First-principles data

DFT (PBEsol) gives YAuO2 (space group R-3m) a hole conductivity effective mass (directional harmonic mean) of 0.523 m0, a G_VRH of 28.82 GPa, a Young's modulus (Voigt–Reuss–Hill average) of 80.33 GPa, an elastic stiffness c11 of 177.0 GPa and an elastic stiffness c12 of 68.26 GPa. DFT (PBEsol) predicts that cubic F₆K₂MgZn (space group Fm3̄m, #225) (remark: doubtful) has a hole conductivity effective mass (directional harmonic mean) of 4.589 m0. DFT (r2SCAN) predicts that SrNa2SiSSe3 (space group Cm) has a hole conductivity effective mass (directional harmonic mean) of 0.874 m0. DFT (LDA) gives tetragonal As₂Mg₂NaRb (space group P4mm, #99) a hole conductivity effective mass (directional harmonic mean) of 0.578 m0. optB88-vdW gives tetragonal AsBi₂K₄PSr₄ (space group I4mm, #107) (remark: doubtful) a hole conductivity effective mass (directional harmonic mean) of 1.236 m0. DFT (r2SCAN) gives monoclinic AlN₃ScY (space group C2/m, #12) a hole conductivity effective mass (directional harmonic mean) of 0.443 m0. DFT (PBEsol) gives monoclinic BaBr₂HgO₂Pb (space group Cm, #8) (remark: doubtful) a hole conductivity effective mass (directional harmonic mean) of 2.920 m0. DFT (LDA) gives trigonal AlGaN₂ (space group P3m1, #156) a hole conductivity effective mass (directional harmonic mean) of 0.708 m0. DFT (r2SCAN) gives CsRbCa2Bi2 (space group P4mm) (remark: doubtful) a hole conductivity effective mass (directional harmonic mean) of 2.407 m0. hybrid DFT (HSE06) gives Sr2InSbO6 (space group C2/m) (remark: doubtful) a hole conductivity effective mass (directional harmonic mean) of 1.697 m0. r2SCAN+D3(BJ) predicts that ZnAl2Se2S2 (space group P2) (remark: doubtful) has a hole conductivity effective mass (directional harmonic mean) of 0.849 m0. DFT (r2SCAN) gives trigonal PtS₈SnZr₂ (space group P3m1, #156) a hole conductivity effective mass (directional harmonic mean) of 2.022 m0.